Computed values

Q: What does r2SCAN give for a-Si$_{28}$Zr$_{3}$Al$_{2.7}$O$_{66.2}$ (remark: a learned potential made the glass)?
A: The low-frequency dielectric constant is 4.32.

Q: What does r2SCAN with HSE06's shift give for amorphous Hf60Al20Zr14Si6 oxide (remark: a learned potential made the glass)?
A: The calculated Tauc gap energy E$_{T}$ is 5.47 eV and the refractive index (633 nm) is 2.006.

Q: What does r2SCAN give for amorphous 60.2SnO2·26.1HfO2·9.7In2O3·4Ga2O3 (remark: a learned potential made the glass)?
A: The low-frequency dielectric constant is 15.7.

Q: What does r2SCAN give for a-Mg$_{11.4}$Sn$_{10.6}$Zn$_{10.6}$Al$_{9.7}$O$_{57.7}$ (remark: a learned potential made the glass)?
A: The low-frequency dielectric constant is 11.7.